Calculated properties

A selenium-on-bromine substitution in ordered InBr0.5I0.5 (Amm2) (on 1 of 6 sublattice sites) was studied in revPBE (remark: doubtful: it relaxed to a cell whose proportions differ from the given one's by over 8%), where its substitution energy equals 1.34 eV. Within AM05, a chlorine-on-selenium substitution in SSeZr (Imma) (on 1 of 8 sublattice sites) (remark: doubtful: it includes the strain energy of another functional's geometry) is found to have a substitution energy of -0.91 eV. A gallium-on-cobalt substitution (6-fold site) in Co9S8 (Fm-3m) (on 1 of 18 sublattice sites) was studied in GGA-PBEsol, where its substitution energy equals 2.01 eV. Within PET-MAD-S 1.6 (machine-learned potential), a molybdenum-on-tantalum substitution (site 2 of 2) in N4Ta3W (P-6m2) (on 1 of 12 sublattice sites) is found to have a substitution energy of 1.75 eV. Within PET-OMat-S (machine-learned potential), a bismuth-on-germanium substitution in ordered Sn0.5Ge0.5O2 (Pmn2_1) (on 1 of 4 sublattice sites) is found to have a substitution energy of 2.53 eV. Within LDA, a silicon-on-arsenic substitution (site 6 of 7) in Al3As7Ga4 (P1) (on 1 of 14 sublattice sites) (remark: doubtful) is found to have a substitution energy of 1.83 eV. A zirconium-on-yttrium substitution (site 1 of 2) in ordered YSc0.5In0.5N2 (P2/m) (on 1 of 8 sublattice sites) was studied in vdW-DF (remark: doubtful: it includes the strain energy of another functional's geometry), where its substitution energy equals 0.38 eV. Ga substituting for Si in Zr2SnSiO8 (I-4m2) (1 in 4) was studied in GGA-PBE, where its substitution energy equals 5.27 eV. Within PW91, Sn substituting for Ga (site 3 of 3) in Ga3AlAs3Sb (P3m1) (1 in 12) (remark: doubtful: it includes the strain energy of another functional's geometry) is found to have a substitution energy of 0.98 eV. A platinum-on-nickel substitution in AlCuNi (P3m1) (on 1 of 9 sublattice sites) was studied in GGA-PBEsol (remark: doubtful: it includes the strain energy of another functional's geometry), where its substitution energy equals -0.77 eV. A silicon-on-gallium substitution in Cu2GaO4Sc (P-3m1) (on 1 of 4 sublattice sites) was studied in PET-OMAD-S (machine-learned potential), where its substitution energy equals -0.66 eV. P substituting for Se (site 2 of 2) in Zn5S2Se2Te (Imm2) (1 in 6) was studied in GGA-PBEsol, where its substitution energy equals 1.77 eV. Bi substituting for Cd in defect chalcopyrite CdGa2Se4 (I-4) (1 in 5) was studied in vdW-DF2 (remark: doubtful: it includes the strain energy of another functional's geometry), where its substitution energy equals 2.08 eV. An antimony-on-niobium substitution in NbO (Pm-3m) (on 1 of 12 sublattice sites) was studied in PET-OMAD-S (machine-learned potential), where its substitution energy equals 3.80 eV. Within SevenNet-0 (machine-learned potential), N substituting for C in rock-salt TiC (Fm-3m) (1 in 27) is found to have a substitution energy of -2.02 eV. Within GGA-PBEsol, a sodium-on-hafnium substitution in CHfNZr (P3m1) (on 1 of 9 sublattice sites) is found to have a substitution energy of 5.09 eV.